First-principles data

| Compound | Space group | System | Functional | Result |
|---|---|---|---|---|
| Ba₂CrOsO₆ | R-3m | - | DFT (r2SCAN) | volume 13.4 Å³ per atom |
| Cs₂Ag₂TiTe₄ | C222 | - | DFT-PBE | formation energy -0.75 eV per atom |
| Ge₅As₂Te₈ | P-3m1 | - | hybrid DFT (HSE06) | calculated band gap 0.24 eV |
| colquiriite-type LiCaCrF₆ | - | double counting: following, kelvin: 600 | PBEsol+DMFT at 600 K, paramagnetic | paramagnet's largest lasting local moment along one axis by DMFT 2.9 μB; largest instantaneous local moment along one axis by DMFT 3.02 μB |
| Rh₂PdSi | Pnma | - | DFT-PBE | density 10.09 g/cm³; energy above competing phases 49 meV/atom; cohesive energy 5.44 eV/atom; states at Fermi level 0.71 per eV per atom |
| Zr₂MnOs | Fm-3m | - | DFT (r2SCAN) | density 9.88 g/cm³; cohesive energy 5.99 eV/atom; states at Fermi level 0.947 per eV per atom |
| PdIn2S4 | I4/m | - | r2SCAN+rVV10 | magnetic moment 0.00 μB per atom |
| K₃SrCo₄O₈ | P-4 | - | r2SCAN+U | magnetic moment 0.06 μB per atom |
| Ba2AgFeO4 | P4/mmm | - | r2SCAN linear response, mean field | mean-field Néel temperature by linear response 736 K |
| TiSn₂O₄ | P4₂/mbc | - | r2SCAN+rVV10 | volume 15.2 Å³ per atom |
| CsGdZnTe3 | Cmcm | - | DFT (r2SCAN) | largest atomic moment 7.02 μB; magnetisation 0.00 T; lead of parallel spins over the best other order -1 meV per magnetic atom |
| Pt2ZrSe6 | P-31m | - | r2SCAN+rVV10 | density 7.31 g/cm³; energy above competing phases 97 meV/atom; cohesive energy 4.55 eV/atom |